Computed values

Formula; Symmetry; Case; Theory; Remark; Result; experiment
B11 ZrAg; -; -; DFT (r2SCAN); -; "density of states within about 0.2 eV of the Fermi level 0.542 states/eV per atom; mean Fermi velocity 5.054 10⁵ m/s; shear modulus (Hill average) 51.33 GPa; Young's modulus (Hill average) 134.1 GPa; elastic constant C11 158.9 GPa; elastic constant C12 92.22 GPa"; -
AsI₃; No. 148; -; DFT (r2SCAN); -; mean electron mass 0.69 m_e; -
SnSi₅C₆; No. 156; -; HSEsol; -; calculated band gap 1.49 eV; -
CuPt-ordered InGaSb₂; -; -; DFT-LDA; -; volume 30.8 Å³/atom; -
spinel Hf₃N₄; -; -; DFT (PBEsol); doubtful; "mean electronic relative permittivity 9.434; long-wavelength refractive index (mean over directions) 3.071"; -
B2 NiAl; -; (111)-plane biaxial strain: +1.6%; DFT (r2SCAN); -; lowest optical phonon at the zone centre (negative if imaginary) 285.7 cm⁻¹; -
NbAl₅; No. 182; -; DFT (r2SCAN); -; bulk modulus 116 GPa; -
PtPdAuIn; No. 25; (001)-plane biaxial strain: +1%; DFT (PBE); -; "density of states within about 0.2 eV of the Fermi level 0.300 states/eV per atom; mean Fermi velocity 8.027 10⁵ m/s; energy relative to the unstrained cell 2.176 meV/atom; mean in-plane stress, positive in tension 1.958 GPa"; -
Y₂Sc₄AlN₇; No. 44; uniaxial strain ε = +3% along [100]; PET-OMAD-S (machine-learned potential); -; "energy relative to the unstrained cell 11.04 meV/atom; uniaxial stress, positive in tension 9.873 GPa"; -
Bi₇Br₃; No. 12; at 1 GPa; DFT (PBEsol); -; "lattice constant a 17.74 Å; lattice constant b 4.984 Å; lattice constant c 7.404 Å; density 8.837 g/cm³; mean distance to the nearest neighbour 2.987 Å; shortest distance from Br to its first shell of neighbours 2.865 Å"; -
Nb₂MoO₆; No. 136; -2.25% strain along [001], no Poisson relaxation; DFT (PBEsol); -; "density of states within about 0.4 eV of the Fermi level 0.383 states/eV per atom; energy relative to the unstrained cell 8.035 meV/atom; uniaxial stress, positive in tension -9.826 GPa"; -
Fe₂PtNi; No. 65; -; EAM (force field); without LO-TO splitting; top optical phonon 270 cm-1; -
CaCoP2O7; P-1; -; DFT (r2SCAN); -; net moment 0.00 μB/atom; -
Pb4SSe3; P4/mmm; -; DFT-LDA; doubtful: it includes the strain energy of another functional's geometry; energy of formation -0.52 eV/atom; -
Nb2MoWFe8; P3m1; -; DFT (r2SCAN); -; net moment 1.50 μB/atom; -
MnCuCo₂Pt₂Ni₂; No. 123; -; DFT (PBE); -; net moment 1.04 μB/atom; -
Hf₂Si₄C₅; No. 166; -; DFT (r2SCAN); doubtful: it includes the strain energy of another functional's geometry; energy of formation -0.27 eV/atom; -
Sb₂Se₃; -; isolated sheet; PBE+D4; -; electron affinity 4.79 eV; -
MgZn₄S₄Se; No. 160; -; DFT (PBEsol); -; energy of formation -0.84 eV/atom; -
hexagonal GaN; -; (0001)-plane biaxial strain: +4.5%; DFT (PBEsol); doubtful; mean in-plane stress, positive in tension 15.88 GPa; -
Li2TaNbS6; R-3; -; DFT (PBE); doubtful: it includes the strain energy of another functional's geometry; energy of formation -0.97 eV/atom; -
Mn₂HfTiO₆; No. 146; -; mBJ; -; calculated band gap 2.19 eV; -
β-Li₂TiO₃; -; +2% biaxial strain parallel to (100), zero out-of-plane strain; DFT (PBEsol); doubtful; mean electron mass 1.80 m_e; -
Al2NP; R3m; -2.25% uniaxial strain along [0001], other dimensions held; DFT (PBE); -; "energy relative to the unstrained cell 6.839 meV/atom; uniaxial stress, positive in tension -6.309 GPa"; -
NaLiTaNbO₆; No. 146; -; SevenNet-0 (machine-learned potential); -; bulk modulus 97 GPa; -
δ-MoN; P63mc; -; revPBE; doubtful: it includes the strain energy of another functional's geometry; energy of formation -0.27 eV/atom; MoN (phase not stated): formation enthalpy = -17 kcal/mol
TiNbC₂; No. 123; -; DFT (PBEsol); -; "density 6.517 g/cm³; mean distance to the nearest neighbour 2.187 Å; lattice constant a 3.099 Å; lattice constant c 4.373 Å; mean distance from the Ti site to its 6 nearest neighbours 2.190 Å"; -
spinel CdCr2Se4; Fd-3m; -; DFT (PBEsol); -; largest spin moment on one atom 3.064 μB; -
Ge₇C; No. 156; (0001)-plane biaxial strain: -1.6%; DFT (r2SCAN); -; volume 19.6 Å³/atom; -
cubic sodium tungsten bronze Na₃W₄O₁₂; No. 229; -; PET-OMAD-S (machine-learned potential); -; volume 12.1 Å³/atom; -
NaSr₂OsS₆; No. 225; -; DFT (PBEsol); -; volume 22.0 Å³/atom; -
BaSrHfTiO₆; No. 216; -; DFT (PBE); -; volume 13.6 Å³/atom; -